Calculated properties

## SnGeO4 (P21/c), (010) surface, 7.4 Å film
MACE-MPA-0 (machine-learned potential) results
surface energy: 1.2 J/m2

## (110)-oriented InSc2Y2N5 surface (#139), thickness t = 9.5 Å
GGA-PBE results
surface energy: 0.8 J/m2

## (110)-oriented half-Heusler NiMnAs surface, thickness t = 8.0 Å
GGA-PBE results
surface energy: 1.3 J/m2

## tetragonal WSi2 (I4/mmm), (001) surface, 7.8 Å film
GGA-PBEsol results
surface energy: 2.8 J/m2

## (10-10)-oriented w-BN surface, thickness t = 6.6 Å
non-SCC DFTB+LJ (tight binding) results
surface energy: -2.0 J/m2

## (110)-oriented B2 PdLi surface, thickness t = 4.2 Å
revPBE results
surface energy: 0.8 J/m2

## (11-20)-oriented Si2CGe surface (#156), thickness t = 6.8 Å
GGA-PBEsol results
surface energy: 0.5 J/m2

## (110)-oriented NiPdSi2 surface (#26), thickness t = 8.8 Å
MACE-MPA-0 (machine-learned potential) results
surface energy: 1.3 J/m2